Simulation summary

* Ga₂MgY₃ (P4/mmm): r²SCAN density of electronic states g(E) within roughly 0.2 eV on either side of the Fermi level 0.537 states/eV per atom, Hill-averaged shear modulus GH 35.63 GPa, polycrystalline Young's modulus (Hill) 89.06 GPa, C11 89.10 GPa, C12 43.92 GPa, C13 47.35 GPa